formula; case; theory; length of the new Si-Si bond in the product (shorter of two) [Å]; length of the new Si-Si bond in the product (longer of two) [Å]
(2×1)-reconstructed Si(001) slab with the remaining surface sites capped by Cl atoms; reaction Si3H8(g) → Si2H5* + SiH3* (dissociative adsorption) at the two atoms of one dimer (bare Si and bare Si), periodic cell with a 2.36 nm² cross section; r2SCAN+rVV10; 2.35; 2.35